{"formula": "Zr2Zn2Sn", "sg": "Cmmm", "xc": "HSE06", "density of electronic states g(E) within roughly 0.2 eV on either side of the Fermi level [states/eV per atom]": 0.396, "shear modulus (VRH average) [GPa]": 65.52, "Young's modulus (Voigt–Reuss–Hill average) [GPa]": 163.9, "Voigt-Reuss-Hill Poisson ratio ν_VRH": 0.251, "longitudinal sound speed in the polycrystalline material [km/s]": 5.101, "polycrystalline transverse sound velocity [km/s]": 2.940}
{"formula": "VHf2S3Se3", "sg": "P3m1", "xc": "PBEsol+DMFT", "largest persistent d-electron local moment in the paramagnet [μ_B]": 1.000, "maximum equal-time d-shell moment [μ_B]": 2.001, "quasiparticle mass enhancement 1/Z": 1.971}
{"formula": "InGaAl4P2Sb4", "sg": "Cm", "xc": "LDA", "remark": "doubtful", "electron effective mass [m0]": 0.08}
{"formula": "WRu", "sg": "P-1", "xc": "HSE06", "density of electronic states g(E) within roughly 0.4 eV on either side of the Fermi level [states/eV per atom]": 0.551}
{"formula": "Ca2AlGaNb2O10", "sg": "C2", "xc": "EV93", "hole effective mass (harmonic mean over directions) [m0]": 2.658}
{"formula": "BaNi3Ga2", "sg": "P6/mmm", "xc": "AM05", "ΔHf [eV/atom]": -0.3}
{"formula": "MgCd3Se3Te", "sg": "P3m1", "xc": "MACE-MPA-0 (machine-learned potential)", "ΔHf [eV/atom]": -0.7}
{"formula": "sudovikovite (platinum(IV) selenide)", "case": "[11-20] axis strained uniaxially by +0.5%", "xc": "LDA", "remark": "doubtful: it relaxed to a cell whose proportions differ from the given one's by over 8%", "lowest zone-center optical phonon frequency (negative if imaginary) [1/cm]": 162.5}
{"formula": "tetracobalt nitride", "sg": "Pm-3m", "case": "[111] axis strained uniaxially by +2%", "xc": "PET-OMat-S (machine-learned potential)", "remark": "without LO-TO splitting", "highest-frequency Γ mode without LO–TO splitting [1/cm]": 623}
{"formula": "HfZr3C4", "sg": "Pm-3m", "xc": "rSCAN", "ΔHf [eV/atom]": -1.1}
{"formula": "RbLiZnO2", "sg": "P3m1", "xc": "DD-r²SCANH", "calculated smallest valence-to-conduction band gap at the same k-point [eV]": 4.517}
{"formula": "Mo2Rh", "sg": "I4/mmm", "xc": "r²SCAN", "density of electronic states g(E) within roughly 0.2 eV on either side of the Fermi level [states/eV per atom]": 0.448, "average Fermi velocity [10⁵ m/s]": 6.680, "Drude plasma energy ħω_p averaged over directions [eV]": 6.487, "unscreened plasma energy in the basal plane [eV]": 6.759, "ωp ∥ c [eV]": 5.907, "⟨ρλ⟩ (orientational average) [10⁻¹⁶ Ω m²]": 9.476}
{"formula": "vanadium(II) sulfide", "sg": "Pnma", "xc": "MS-PBEl", "density of electronic states g(E) within roughly 0.4 eV on either side of the Fermi level [states/eV per atom]": 0.793}
{"formula": "Pt5Tl", "sg": "Cmmm", "xc": "r²SCAN", "lowest zone-center optical phonon frequency (negative if imaginary) [1/cm]": 69.71}
{"formula": "CsRbAlGaS4", "sg": "C2", "xc": "PET-OMAD-S (machine-learned potential)", "B0 [GPa]": 15}
{"formula": "NaLiBe2Sb2", "sg": "P-3m1", "xc": "PBEsol", "ε(0)": 16}
{"formula": "MnCo4InGa2", "sg": "Pmmm", "xc": "AM05", "calculated band gap Eg [eV]": 0.0}
{"formula": "Cs2BaCa2Se4", "sg": "C2/m", "xc": "r²SCAN", "ε(0)": 10}
{"formula": "CsIrTe2", "sg": "P-3m1", "xc": "PBEsol", "electron effective mass [m0]": 0.33}
{"formula": "K4Se3S", "sg": "P3m1", "xc": "r²SCAN+D3(BJ)", "ΔHf [eV/atom]": -1.1}
{"formula": "TaNbAu", "sg": "P4/nmm", "xc": "r²SCAN", "density of electronic states g(E) within roughly 0.2 eV on either side of the Fermi level [states/eV per atom]": 0.660, "Drude plasma energy ħω_p averaged over directions [eV]": 4.733, "unscreened plasma energy in the basal plane [eV]": 4.920, "ωp ∥ c [eV]": 4.336, "⟨ρλ⟩ (orientational average) [10⁻¹⁶ Ω m²]": 11.29, "in-plane ρ0 × λ (⊥ c) [10⁻¹⁶ Ω m²]": 10.23}
{"formula": "NiC2N2Se2", "sg": "C2/m", "xc": "rVV10", "volume [Å³ per atom]": 18}
{"formula": "SeOF2", "sg": "P1", "xc": "HSE06+D3(BJ)", "calculated smallest valence-to-conduction band gap at the same k-point [eV]": 6.029}
{"formula": "SnGe3C2", "sg": "P3m1", "case": "-1.6% biaxial strain in the (0001) plane", "xc": "OFR2", "volume [Å³ per atom]": 16}